DFT results

| compound | space group | method | result |
|---|---|---|---|
| trigonal Cs3Sb2Br9 | P-3m1 | PBE | D_calc 3.95 g cm⁻³; signed distance to the hull of all other phases (positive above) -71 meV per atom; E_coh 2.64 eV per atom |
| tetragonal gadolinium oxyhydroxide | P4/nmm | r²SCAN | site magnetic moment (max.) 6.87 μ_B; spontaneous magnetization 0.00 T; FM stabilisation energy against the most favourable competing order -2 meV per magnetic atom |
| hexagonal Zr3VSb5 | P63/mcm | PBE | heat of formation -0.3 eV per atom |
| monoclinic P8Cl | C2/m | r²SCAN+rVV10 | bulk modulus K 30 GPa |
| trigonal Sn2GeAs2 | P-3m1 | r²SCAN | magnetic moment per atom 0.0 μB/atom |
| triclinic Cr3V16O18F2 | P-1 | r²SCAN+U | magnetic moment per atom 0.1 μB/atom |
| huntite-type lanthanum iron borate | - | a test of r²SCAN+U's magnetic order (no splitting calculated) | mean AM spin splitting at the HSE06 level 0.000 eV |
| orthorhombic Cs2MgBrCl3 | Pnma | HSEsol | magnetic moment per atom 0.0 μB/atom |
| SrMgPF | P4/nmm | r²SCAN+rVV10 | magnetic moment per atom 0.0 μB/atom |
| orthorhombic rubidium germanium iodide | Pna21 | r²SCAN+rVV10 | computed bandgap energy 1.6 eV |
| rhombohedral KYO2 | R-3m | PBE | magnetic moment per atom 0.0 μB/atom |
| monoclinic K2CaSnO4 | C2/m | r²SCAN | computed minimum direct band gap 2.96 eV |